Cu2HgSiTe2Se2 (Fmm2) was studied in r2SCANh, where its theoretical band gap equals 0.70 eV.
Within an optimally tuned hybrid with spin-orbit coupling, ilmenite-type zinc metagermanate (R-3) is found to have a theoretical band gap of 5.11 eV.
CaCuGa4 (Cmcm) was studied in DFT (r2SCAN), where its theoretical band gap equals 0.00 eV.
Within DFT (r2SCAN), GeAsN3 (P21) is found to have a theoretical band gap of 2.95 eV.
NaReF6 (P42/mcm) was studied in hybrid DFT (HSE06), where its theoretical band gap equals 1.93 eV.
Within hybrid DFT (HSE06), TlSrCl3 (Cmcm) is found to have a theoretical band gap of 4.90 eV.
Within hybrid DFT (HSE06), AgCuIn10S16 (P-4m2) is found to have a theoretical band gap of 0.95 eV.
Within hybrid DFT (HSE06), HfSnO4 (Cmmm) is found to have a theoretical band gap of 4.17 eV.
Within hybrid DFT (HSE06), Ca3GaAs3 (Pnma) is found to have a theoretical band gap of 1.03 eV.
MnGaAl (P4/nmm) was studied in DFT (r2SCAN), where its theoretical band gap equals 0.00 eV.
Within DD-r2SCANH with spin-orbit coupling, ZnBeGe2N4 (I-4) is found to have a theoretical band gap of 4.40 eV.
Within HSE06+D3, Pb2Sb2S5 (Pnma) is found to have a theoretical band gap of 1.44 eV.
Within DFT (r2SCAN), Ba2SrUO6 (Fm-3m) is found to have a theoretical band gap of 2.52 eV.
Mg2CdSe3 (Cmc21) was studied in HSEsol, where its theoretical band gap equals 2.88 eV.
Li5PSe4Cl2 (Cm) was studied in hybrid DFT (HSE06), where its theoretical band gap equals 3.07 eV.
Sc2SiTe (P63/mmc) was studied in hybrid DFT (HSE06), where its theoretical band gap equals 0.00 eV.